Calculated properties

Cr(SO4)F (space group #2) was studied in r2SCAN+U, where its C45 equals -20.9 GPa, its C46 equals -14.3 GPa and its C56 equals 7.4 GPa.
Tl3Ce3PaS8 (space group R-3m) was studied in r2SCAN+rVV10, where its mean Bader basin volume V_Bader of Tl equals 32.0 Å^3, its mean Bader basin volume V_Bader of Ce equals 20.7 Å^3, its mean Bader basin volume V_Bader of Pa equals 20.2 Å^3 and its mean Bader basin volume V_Bader of S equals 32.0 Å^3.
LaCu2Al4Si (space group P4/nmm) was studied in r²SCAN, where its (ρλ)_max (worst transport axis) equals 41.6 ×10⁻¹⁶ Ω m².
Within r²SCAN, TiRhAu2 (space group P4/nmm) is found to have a 450 nm reflectance of 62 %, a 550 nm reflectance of 55 %, a 633 nm reflectance of 54 % and a 650 nm reflectance of 53 %.
Within HSE, LiAg5Br2Cl4 (space group #38) is found to have a calculated direct gap E_g^dir of 2.53 eV and a calculated band gap with SOC of 2.50 eV.
intermetallic V4CrRu3 (space group #47) was studied in r²SCAN, where its saturation magnetisation μ_0M_s equals 0.17 T and its electron spin polarisation at ε_F equals 67 %.
Within r²SCAN, intermetallic BaAuZn3 (space group #107) is found to have an imaginary dielectric function ε_2 (interband only) at 3 eV of 8.5 and an imaginary dielectric function ε_2 (interband only) at 5 eV of 5.1.
Within r²SCAN, Cs3MoReO8 (space group R3m) is found to have a valence-band separation E_v1 − E_v2 of 0.00 eV.
the calcium indium antimonide CaIn2Sb (space group #119) was studied in r2SCAN+rVV10, where its CIELAB lightness L* equals 87, its a* value equals 0.00, its color parameter b* equals 2 and its chroma (C*_ab) equals 2.
Within r²SCAN, the europium ruthenium germanide EuRu2Ge2 (space group #139) is found to have a 4s-projected electron count per Ge site in the occupied bands of 1.3, a centroid of the occupied Ge 4s PDOS (E_F = 0) of -9.09 eV, a 4p-projected electron count per Ge site in the occupied bands of 2.7 and a centroid of the occupied Ge 4p PDOS (E_F = 0) of -3.27 eV.
Within r²SCAN, BaGa3Ge (space group I4mm) is found to have a mean atomic volume of 23 Å3/atom.
LaPt4Al (space group Cmmm) was studied in r²SCAN, where its compression modulus equals 173 GPa.